Computed values

Calculations on AuCa₂CuP₂ (space group P6̄m2, no. 187) ((101̄0) biaxial strain, ε = +0.5%) with SevenNet-0 (machine-learned potential) (remark: without LO-TO splitting) yield an ω_max(Γ) of 310 1/cm.
Calculations on CNTaTi (space group Pmn2₁, no. 31) with HSE06 (remark: doubtful: it includes the strain energy of another functional's geometry) yield a heat of formation of -1.12 eV per atom.
Calculations on AgCuGa (space group P6̄m2, no. 187) with LDA (remark: doubtful: it includes the strain energy of another functional's geometry) yield a heat of formation of -0.01 eV per atom.
With HISS, we obtain for AlAs₂Bi₃Ga₄ (space group Imm2, no. 44) an electronic density of states near the Fermi level (within about 0.2 eV) of 0.007 states/eV per atom.